Calculations on the neutral Bi self-interstitial (Bi_i) in CaSn2Bi2 [Cmcm, No. 63] (30-atom cell) with r2SCAN+D3(BJ) yield an electronic density of states near the Fermi level (within about 0.4 eV) of 0.462 states/eV per atom.
Calculations on a (1 0 0)-oriented La2Sc2BiSb surface [I4mm, No. 107] (6.8 Å film) with GGA-PBEsol yield an electronic density of states near the Fermi level (within about 0.2 eV) of 1.567 states/eV per atom.
With DFT-LDA, we obtain for a freestanding sheet of CoAlCl6 [C2, No. 5] (2 layers) a calculated bandgap of 1.15 eV.
Calculations on In replacing Hg (In_Hg) (site 1 of 3) in Cd3Hg3S5Se [P1, No. 1] (1 in 9) with r²SCAN yield a substitutional energy of -0.75 eV.
Calculations on F replacing C (F_C) (site 6 of 6) in Si2C3 [Cm, No. 8] (1 in 30) with HSE yield a cell length a of 10.14 Å, a cell parameter along the b axis of 3.028 Å, a c lattice constant of 7.356 Å, an average bond length at the dopant site (4 nearest neighbors) of 2.215 Å and a relative variation of the volume per atom of 2.340 %.
Calculations on a neutral P monovacancy (V_P) (next to 4 In) in In3GaP3As [P3m1, No. 156] (32-atom cell) with HSEsol (remark: doubtful) yield a net spin magnetisation per cell of 0.500 Bohr magnetons and a largest atomic spin magnetic moment of 0.056 Bohr magnetons.
Calculations on a (1 0 0)-oriented MgGaNO surface [Pca21, No. 29] (5.6 Å film) with HISS yield a calculated bandgap of 3.55 eV.
Calculations on a (0 1 0)-oriented Mg3Au2Zn4 surface [C2/m, No. 12] (8.5 Å film) with r2SCAN+SOC (remark: doubtful) yield an electronic density of states near the Fermi level (within about 0.2 eV) of 0.440 states/eV per atom.
Calculations on a neutral Si monovacancy (V_Si) in willemite-II silicon nitride (28-atom cell) with GGA-PBEsol yield a net spin magnetisation per cell of 4 Bohr magnetons and a largest atomic spin magnetic moment of 0.232 Bohr magnetons.
With r²SCAN, we obtain for P replacing S (P_S) (next to 2 Ac, 3 Na and 1 Y) in Na2AcYS4 [P2/m, No. 10] (1 in 16) a cell length a of 7.104 Å, a cell parameter along the b axis of 4.155 Å, a c lattice constant of 7.263 Å, an average bond length at the dopant site (6 nearest neighbors) of 2.974 Å and a relative variation of the volume per atom of 0.627 %.
With GGA-PBEsol, we obtain for TiRh4Zn2Ga [P4/mmm, No. 123] an atomic volume of 13.4 Å3/atom.
With PET-OMat-S (machine-learned potential), we obtain for HfZrZn2Ga4 [I4/mmm, No. 139] a bulk elastic modulus of 99 GPa.